## alpha-bismuth triborate (space group C2)
a calculation of effective masses (r²SCAN on HSE06's structure, without spin-orbit coupling) results
separation ΔE between the top valence band and the next lower band at the hole band edge: 0.67 eV

## Tl2SiO5 (space group Pnnm)
r2SCAN results
elastic shear modulus: 26 GPa
Young's modulus of elasticity: 71 GPa

## spinel cadmium indium selenide
r²SCAN+rVV10 results
calculated density: 5.91 g/cc
E_hull (compound itself excluded from the hull): -21 meV per atom
E_coh per atom: 3.19 eV/atom
lab value: CdIn2Se4 (tetragonal pseudocubic, P-42m): density 5.54 g/cm³

## BiInO4 (1 1 1) (space group P2/c)
r2SCAN results
surface energy: 0.97 J m-2